Calculated properties

Calculations on Ba₂SiSe₃S (P2₁/m, #11) with r2SCAN+rVV10 yield a bulk over shear modulus of 2.09, a longitudinal sound speed of 3.27 km/s, a transverse sound speed of 1.77 km/s, a mean sound speed of 1.97 km/s, a Debye temperature of 191 K and a minimum lattice thermal conductivity of 0.40 W/(m K).
Calculations on TiNb2Te6 (C2/m) with r2SCAN+rVV10 (remark: metallic, and in good metals electrons carry most of the heat) yield a bulk over shear modulus of 1.32, a longitudinal sound speed of 2.94 km/s, a transverse sound speed of 1.81 km/s, a mean sound speed of 1.99 km/s, a Debye temperature of 197 K and a minimum lattice thermal conductivity of 0.40 W/(m K).
Calculations on MgPtSbO₆ (P3̄1c, #163) with r2SCAN (remark: metallic, and in good metals electrons carry most of the heat) yield a bulk over shear modulus of 2.02, a longitudinal sound speed of 5.64 km/s, a transverse sound speed of 3.08 km/s, a mean sound speed of 3.44 km/s, a Debye temperature of 456 K and a minimum lattice thermal conductivity of 1.3 W/(m K).
With r2SCAN, we obtain for ScMnNiSi2 (I-4m2) (remark: metallic, and in good metals electrons carry most of the heat) a bulk over shear modulus of 1.87, a longitudinal sound speed of 6.62 km/s, a transverse sound speed of 3.70 km/s, a mean sound speed of 4.12 km/s, a Debye temperature of 502 K and a minimum lattice thermal conductivity of 1.3 W/(m K).